1. clean (100)-oriented TiN surface, reaction [C6H6N]* + TiI4 → I* + [C6H6N]TiI3* at a full inhibitor layer of aniline (bound by aniline → C6H6N* + ½ H2; 4.5 per nm²), lateral cell area: 1.78 nm²: optB88-vdW//r2SCAN+rVV10 (remark: not checked against measurements; a higher saddle may lie on the way; from a constrained structure, not a true saddle) apparent barrier (transition state vs. separated reactants) 1.66 eV, activation barrier relative to the adsorbed state 2.29 eV
2. a-HfO$_{2}$ with an OH site density of 6.7 sites/nm², reaction O-H* + ZrCp(NMe2)3 → O-Zr(C5H5)(NMe2)2* + HNMe2 (ZrCp(NMe2)3 = (cyclopentadienyl)tris(dimethylamido)zirconium) at a full inhibitor layer of (dimethylamino)trimethylsilane (bound by SiMe3(NMe2) + H* → SiC3H9* + C2H7N; 2.5 per nm²), cell footprint 1.19 nm², gas pressure set to 10 Pa: transition-state theory on HSE06-D3(BJ)//r2SCAN+rVV10 (remark: not checked against measurements; a surface atom is drawn up, over an unknown barrier; an unconfirmed saddle; one patch of a glass that a learned potential made; with estimated vibrations) Arrhenius activation energy for reaction from the adsorbed state (250 °C) 2.17 eV, lg(k/s⁻¹) for the reaction starting from the adsorbed state, 250 °C -11.2, log10(k$_{rev}$/s⁻¹) at 250 °C 4.6, log10 γ (γ = reaction probability per collision) at 250 °C -22.6
3. clean (111) facet of Ir, reaction HfCp(NMe2)3 → Hf(NMe2)3* + C5H5* (HfCp(NMe2)3 = (cyclopentadienyl)tris(dimethylamido)hafnium), lateral cell area: 1.02 nm²: rev-vdW-DF2//r2SCAN+rVV10 (remark: r2SCAN+rVV10 missed its lab check on barriers; crowded by its periodic images) apparent barrier (transition state vs. separated reactants) -1.37 eV
4. clean CoSi$_{2}$(111) surface with Si-Co-Si trilayer termination, MoCl5 adsorbed on a full inhibitor layer of aniline (bound by aniline → C6H6N* + H*; 3.6 per nm²), lateral cell area: 1.10 nm²: optB88-vdW//r2SCAN+rVV10 (remark: not checked against measurements; the adsorbed precursor is ionized, so this holds only at about one per cell) molecular adsorption energy (negative if bound) -1.24 eV
5. clean (110) facet of Cu, tricarbonyl(trimethylenemethane)ruthenium adsorbed on a full inhibitor layer of (dimethylamino)trimethylsilane (bound by SiMe3(NMe2) → SiC5H14N* + ½ H2; 1.9 per nm²), less one molecule per cell,, cell footprint 1.08 nm², gas pressure set to 10 Pa: transition-state theory on r2SCAN+rVV10 (remark: not checked against measurements; with estimated vibrations) log10 of the fractional coverage of physisorbed or chemisorbed intact molecules in equilibrium with the gas at 250 °C, not counting reactions 0.0
6. clean (0001) facet of Co, HfCl4 adsorbed on a full inhibitor layer of butylphosphonic acid (bound by BuPO3H2 → PC4H10O3* + ½ H2; 5.4 per nm²), lateral cell area: 1.47 nm²: r2SCAN+rVV10 d$_{min}$(Hf_molecule–H_inhibitor) 2.81 Å, precursor Hf height above the top non-hydrogen atom of the undisturbed layer 3.2 Å, q$_{Bader}$ of the adsorbed molecule 0.00 e
7. clean (0001) facet of Ru, tetrakis(dimethylamido)hafnium adsorbed on a full inhibitor layer of octylphosphonic acid (bound by OctPO3H2 → PC8H18O3* + ½ H2; 5.7 per nm²), lateral cell area: 1.57 nm²: r2SCAN+rVV10 d$_{min}$(Hf_molecule–H_inhibitor) 3.40 Å, precursor Hf height above the top non-hydrogen atom of the undisturbed layer 3.1 Å, q$_{Bader}$ of the adsorbed molecule 0.02 e
8. methylated amorphous SiO2 (a model of SiOCH), with 2.8 Si-CH3 and 1.4 OH per nm², carrying the product of O-H* + Mo(C6H6)2 → O-Mo(C6H6)(C6H6·H)*, H2 adsorbed, 1.45 nm² cell: transition-state theory on rev-vdW-DF2//r2SCAN+rVV10 (remark: not checked against measurements; one patch of a glass that a learned potential made; the slab may have a lower form) log10 of the molecular desorption rate constant in s⁻¹ at 150 °C 12.8, log10 of the molecular desorption rate constant in s⁻¹ at 250 °C 12.8, log10 of the molecular desorption rate constant in s⁻¹ at 350 °C 12.7, log10 of the molecular desorption rate constant in s⁻¹ at 450 °C 12.7
9. clean (110) facet of W, reaction [C2H3O2]* + WF6 → F* + [C2H3O2]WF5* at a full inhibitor layer of acetic acid (bound by AcOH → C2H3O2* + ½ H2; 7.4 per nm²), cell footprint 1.48 nm², gas pressure set to 10 Pa: transition-state theory on r2SCAN+rVV10 (remark: not checked against measurements; a higher saddle may lie on the way; its electronic state is in doubt; the adsorbed precursor is ionized, so this holds only at about one per cell; the product can fall back, so it assumes a further step that takes 1 s; with estimated vibrations) log10(net TOF / s⁻¹) at 250 °C, without competing reactions -21.2, log10(net TOF / s⁻¹) at 400 °C, without competing reactions -16.6, log10(net TOF / s⁻¹) at 550 °C, without competing reactions -14.3
10. adsorbate-free (010) face of NiSi (Miller indices referred to the Pnma cell with b shortest), bis(cyclopentadienyl)ruthenium adsorbed, lateral cell area: 1.13 nm²: transition-state theory on rev-vdW-DF2//r2SCAN+rVV10 (remark: not checked against measurements; the adsorbed molecule has a nearly broken bond; the slab has a lower form) molecular desorption activation energy from the local Arrhenius slope at 250 °C 1.93 eV, log10 of the molecular desorption rate constant in s⁻¹ at 150 °C -5.7, log10 of the molecular desorption rate constant in s⁻¹ at 250 °C -1.3, log10 of the molecular desorption rate constant in s⁻¹ at 350 °C 1.7, log10 of the molecular desorption rate constant in s⁻¹ at 450 °C 3.8
11. a-MoO$_{3}$ with 4.1 OH/nm² (Mo native oxide model), bis(ethylcyclopentadienyl)ruthenium adsorbed on a full inhibitor layer of bis(dimethylamino)dimethylsilane (bound by SiMe2(NMe2)2 + H* → SiC4H12N* + C2H7N; 2.0 per nm²), lateral cell area: 1.46 nm²: transition-state theory on optB88-vdW//r2SCAN+rVV10 (remark: not checked against measurements; one patch of a glass that a learned potential made; with estimated vibrations) molecular desorption activation energy from the local Arrhenius slope at 250 °C 0.89 eV, log10 of the molecular desorption rate constant in s⁻¹ at 150 °C 7.6, log10 of the molecular desorption rate constant in s⁻¹ at 250 °C 9.7, log10 of the molecular desorption rate constant in s⁻¹ at 350 °C 11.0
12. amorphous Al2O3 with 7.2 OH per nm², reaction O-[C5H10F3Si]* + MoO2Cl2 → O-MoOCl2(O[C5H10F3Si])* at a full inhibitor layer of (dimethylamino)dimethyl(3,3,3-trifluoropropyl)silane (bound by SiMe2(C2H4CF3)(NMe2) + H* → SiC5H10F3* + C2H7N; 1.8 per nm²), 1.11 nm² cell: r2SCAN+rVV10 (remark: one patch of a glass that a learned potential made; the slab has a lower form) QTAIM charge of the reacting Si atom at the transition state 3.00 e, QTAIM charge of the reacting Mo atom at the transition state 2.65 e